compound  symmetry  system  theory  remark  result
MoN (molybdenum mononitride)  Pnma, no. 62  vacancy-assisted Zn migration, on the Mo site, paired with a V_Mo, axes b < c < a  DFT (r2SCAN)  a structure wasn't relaxed in its final electronic state  Q_Bader(Zn), lowest-energy state 1.16 e; Zn magnetic moment in the lowest-energy configuration 0 μB; relaxation volume Ω_rel of the lowest-energy state -4.6 Å³; d_min(Zn-N) in the lowest-energy configuration 2.01 Å
Au (gold)  Fm-3m, no. 225  Zn substituting for Au at the (111) coherent twin boundary  r2SCAN (VASP)  -  net atomic charge of Zn from Bader analysis, site nearest the fault plane 0.7 e; d_min(Zn–Au) at the site closest to the fault plane 2.875 Å; Zn off-site displacement (site nearest the fault plane) 0.00 Å; Bader charge of Zn far from the fault 0.7 e; distance from Zn to its nearest Au neighbor in the bulk-like region far from the fault 2.870 Å; distance of the Zn atom from its ideal site in the bulk-like region far from the fault 0.00 Å
hydroxylated monoclinic HfO2(-111), with 2.3 terminal OH and 2.3 bridging OH per nm²  -  Zn atom (bonded to 2 O of the surface) of the adsorbed product of the step O-H* + O-ZnEt* → (O)2Zn* + C2H6 (earlier: ZnEt2 binds at O-H and loses Et as C2H6), coverage 0.76 per nm²  r2SCAN on r2SCAN+rVV10 geometries  the product may have lower forms  ground-state Bader charge of Zn 1.15 e; QTAIM charge of Zn in the presence of the core hole, including the hole's charge 1.71 e; extra electrons in the adsorbate's Bader volumes with the core hole relative to the ground state (overestimate of charge transfer) 0.43
CdSe  P63mc  Zn on Cd's site at the I2 stacking fault on (0001), charge 0  r2SCAN (VASP)  -  net atomic charge of Zn from Bader analysis, site nearest the fault plane 0.8 e; d_min(Zn–Se) at the site closest to the fault plane 2.487 Å; Zn off-site displacement (site nearest the fault plane) 0.00 Å; Bader charge of Zn far from the fault 0.8 e; distance from Zn to its nearest Se neighbor in the bulk-like region far from the fault 2.486 Å; distance of the Zn atom from its ideal site in the bulk-like region far from the fault 0.01 Å
hydroxylated wurtzite ZnO(0001) surface with 5.6 OH per nm² in bridge sites  -  surface Zn atom (bonded to 4 O; 1.3 Å below the adsorbate-free surface's top heavy atom; one of 2 alike) beside the adsorbed product of the step O-SnMe3* + H2O → O-SnMe2(OH)* + CH4 (earlier: SnMe4 binds at O-H and loses Me as CH4), surface concentration Γ = 0.92 nm⁻²  r2SCAN on r2SCAN+rVV10 geometries  the slab has an unscreened polarization field; the product may have lower forms  ground-state Bader charge of Zn 1.28 e; QTAIM charge of Zn in the presence of the core hole, including the hole's charge 1.84 e; highest minus lowest initial-state Zn 2p3/2 core-level shift (CLS) among like atoms 0.16 eV
bare β-Ga2O3(010)  -  Zn atom (in C2H5Zn; bonded to C, and to 2 O and Ga of the surface) of reacted ZnEt2 (split into C2H5Zn (on Ga and O) and C2H5 (on Ga)), coverage 0.73 per nm²  r2SCAN on r2SCAN+rVV10 geometries  the surface is metastable, as it has a lower form; other products may be lower  ground-state Bader charge of Zn 1.08 e; QTAIM charge of Zn in the presence of the core hole, including the hole's charge 1.62 e; extra electrons in the adsorbate's Bader volumes with the core hole relative to the ground state (overestimate of charge transfer) 0.27
zinc blende ZnS  F-43m, no. 216  P substituting for S (P_S), charge -1, atom: Zn with 1 P at 2.26 Å and 3 S at 2.37 to 2.38 Å, 2.3 Å from the defect  DFT (r2SCAN)  -  ground-state Bader charge of Zn 0.81 e; Δq_Bader(Zn) relative to the pristine bulk -0.13 e
TiB2 (titanium diboride)  P6/mmm, no. 191  vacancy-assisted Zn migration, substituting for Ti, as a complex with a vacant Ti site  DFT (r2SCAN)  -  Bader charge on Zn at the saddle point 0.65 e; local magnetic moment on Zn in the transition state 0 μB; defect relaxation volume in the saddle-point configuration 5.5 Å³; shortest Zn-B interatomic distance at the saddle point 2.19 Å; shortest Zn-Ti interatomic distance at the saddle point 2.56 Å
OsAl  Pm-3m  Zn migration by the vacancy mechanism, on Os's site, paired with a vacancy of Os  DFT (r2SCAN)  -  Q_Bader(Zn), lowest-energy state -0.35 e; Zn magnetic moment in the lowest-energy configuration 0 μB; relaxation volume Ω_rel of the lowest-energy state 0.6 Å³; d_min(Zn-Al) in the lowest-energy configuration 2.63 Å; d_min(Zn-Os) in the lowest-energy configuration 2.90 Å
Ru2Al3  I4/mmm, no. 139  vacancy-assisted Zn migration, substituting for Ru, as a complex with a vacant Ru site  DFT (r2SCAN)  -  Bader charge on Zn at the saddle point -0.67 e; local magnetic moment on Zn in the transition state 0 μB; defect relaxation volume in the saddle-point configuration 6.1 Å³; shortest Zn-Al interatomic distance at the saddle point 2.59 Å; shortest Zn-Ru interatomic distance at the saddle point 2.82 Å
an extra Zn atom in amorphous Ru50Ti50  -  relaxed from the largest voids, mean over sites  DFT (r2SCAN)  a learned potential made the glass  QTAIM charge of Zn at the equilibrium position -0.32 e; Zn Bader volume at the local minimum 14.0 Å³; local magnetic moment of Zn in the relaxed position 0 μB; nearest-neighbor distance of Zn in the relaxed structure 2.51 Å
Zn on Ru's site in amorphous Ru37Ta37N26  -  mean over sites  DFT (r2SCAN)  a learned potential made the glass  Bader partial charge of zinc -0.03 e; volume assigned to zinc by Bader partitioning of the charge density 13.2 Å³; μ(Zn) 0 μB; nearest-neighbour distance from Zn 2.60 Å
TiSi2 (titanium disilicide)  Cmcm, no. 63  Zn substituting for Si (Zn_Si), most favorable crystallographically distinct site  DFT (r2SCAN)  -  partial charge on zinc from Bader analysis -0.15 e; Zn magnetic moment 0 μB; defect relaxation volume 0.7 Å³; shortest zinc-silicon distance 2.50 Å; shortest zinc-titanium distance 2.72 Å